Computed values

Compound, System, Method, Remark, "Zero-point vibrational energy correction to the reaction energy, separated reactants to product [eV]"
"Si(100)-(2×1), with one H on each dimer atom", "etch step (*Si)2SiCl2 + Cl(g) → (*Si)SiCl3 + *Si• (Cl• breaking the Si-Si back bond; once the site has reacted with 1 HCl), 1.18 nm² cell", r2SCAN+rVV10, the path was followed in a higher electronic state; without the halogen atom's spin-orbit coupling, 0.03